At the r²SCAN level, P on the Si site next to Al on the Si site in sinoite (disilicon dinitride oxide) (charge 0, C1 symmetry) shows a phosphorus–oxygen bond distance in the defect center of 1.518 Å and a total magnetic moment (spin contribution) of 0 Bohr magnetons.
At the RPBE at r2SCAN's lattice level, P on Al's site in α-Al2O3 (R-3c) (charge -4, C1 symmetry) shows a shortest P–O bond length at the defect of 1.837 Å.